We ran r2SCAN+rVV10 on Ba$_3$Pa$_2$PuAs$_6$ [C2/m, monoclinic] and found that its shortest Pa–As distance is 2.88 Å, its shortest Pu–As distance is 2.99 Å and its shortest Ba–As distance is 3.25 Å.

We ran r²SCAN on Ti$_5$Sb$_3$S [P6$_3$/mcm, hexagonal] and found that its shortest Ti–S distance is 2.44 Å and its shortest Ti–Sb distance is 2.80 Å.

We ran r²SCAN on Y3ZrIr4 [P4/mmm] and found that its shortest Zr–Ir distance is 2.81 Å and its shortest Y–Ir distance is 2.93 Å.

When In2SnAs3 [Imm2] is calculated with r2SCAN+rVV10, the shortest Sn–As distance is 2.64 Å and the shortest In–As distance is 2.65 Å.

When Cu2FeZr3S8 [R-3m] is calculated with r²SCAN, the shortest Cu–S distance is 2.29 Å, the shortest Fe–S distance is 2.52 Å and the shortest Zr–S distance is 2.56 Å.

When La5Pd6In11 [Cmmm] is calculated with r²SCAN, the shortest Pd–In distance is 2.69 Å, the shortest La–Pd distance is 2.94 Å and the shortest La–In distance is 3.33 Å.

When La$_4$GeBiTe$_2$ [P2/m, monoclinic] is calculated with r2SCAN+rVV10, the shortest La–Ge distance is 3.10 Å, the shortest La–Bi distance is 3.22 Å and the shortest La–Te distance is 3.25 Å.

When ZrTi2Co3 [P4/mmm] is calculated with r²SCAN, the shortest Ti–Co distance is 2.57 Å and the shortest Zr–Co distance is 2.78 Å.